DFT results

Q: What does r2SCAN meta-GGA give for a Ga atom (bonded to 4 O at 1.79 to 1.92 Å) in amorphous InGaZnO4 of low density (5.53 g/cm³) (defect-free, quenched sample 6) (remark: such values missed their lab check; a learned potential made the glass)?
A: The quadrupole coupling C_Q of ⁷¹Ga is -23.5 MHz and the field-gradient asymmetry η is 0.52.